[r2SCAN] amorphous InGaZnO4 of low density (5.24 g/cm³), In atom (bonded to 6 O; 3.96 Å from the defect) at an O vacancy holding one H (charge +1; as H on metal; the missing O was bonded to 1 In, 1 Ga and 1 Zn; nearest metals Zn at 1.9 Å, In at 2.2 Å, Zn at 2.7 Å, Ga at 2.9 Å and In at 3.2 Å) (remark: such values missed their lab check, which had only other elements; a learned potential made the glass): quadrupole coupling constant C_Q of ¹¹⁵In = -131 MHz, asymmetry parameter η of the electric field gradient tensor = 0.59